Calculated properties

## Mn in hcp Ru at the symmetric tilt grain boundary with boundary plane (112̄2) and rotation axis [11̄00], X_Ru substitutional at the GB, distance to GB plane 1.2 Å, one X atom per 0.95 nm²
r2SCAN results
remark: this method missed its lab check
segregation energy from a substitutional site in bulk Ru (negative if bound): -0.11 eV